Computed values

With DFT-PBEsol, we obtain for the band of the symmetric C-H stretch of CH3 bonded to Ga (2 modes per cell) at the reacting site after the step O-H* + GaMe3 → O-GaMe2* + CH4 on α-cristobalite SiO2(101) surface with 4.9 single silanol groups per nm² (1.6 nm² cell) (remark: the product may have lower forms) a d_avg of the bonds involved in the stretching mode of 1.102 Å. With r2SCAN+rVV10, we obtain for the band of the Si-H stretch of SiH2 bonded to Cl and Ge (2 modes per cell) at the reacting site after the step SiH2Cl2(g) → SiH2Cl* + Cl* (at neighbouring atoms of two dimers in one row (bare Ge and bare Ge)) on otherwise H-passivated Si(001)-(2×1) surface (2.4 nm² cell) (remark: the product may have lower forms) a d_avg of the bonds involved in the stretching mode of 1.484 Å and a k∥ (Cartesian, interatomic, along the bond) of 16.7 eV/Å².